DFT-r2SCAN predicts that Ba4PdGa in C2/c, no. 15 has a number of electrons in occupied 5p states per Ba atom of 6.0, a Ba 5p-band center vs. EF (occupied states) of -14.42 eV, a number of electrons in occupied 4d states per Pd atom of 9.7, a Pd 4d-band center vs. EF (occupied states) of -2.82 eV, a number of electrons in occupied 4s states per Ga atom of 1.7 and a Ga 4s-band center vs. EF (occupied states) of -5.43 eV.
DFT-r2SCAN predicts that Ca8Pt2Au in Cm has a number of electrons in occupied 5d states per Pt atom of 9.5, a Pt 5d-band center vs. EF (occupied states) of -3.16 eV, a number of electrons in occupied 5d states per Au atom of 9.9 and an Au 5d-band center vs. EF (occupied states) of -4.76 eV.
DFT-r2SCAN predicts that Y2Rh5Sb3 in Cmc21, no. 36 has a number of electrons in occupied 5p states per Sb atom of 3.3 and a Sb 5p-band center vs. EF (occupied states) of -4.20 eV.
DFT-r2SCAN predicts that Mg2MnRhAs2 in Ibam, no. 72 has a number of electrons in occupied 4p states per As atom of 4.4 and an As 4p-band center vs. EF (occupied states) of -4.06 eV.